First-principles data

Within HSE06, complex of four-coordinated N with neighboring Nb and Si atoms in HfO2 under Δμ(O) = −3.35 eV conditions (remark: Fermi level 2 eV below the conduction edge) is found to have a formation energy E_f of 1.95 eV.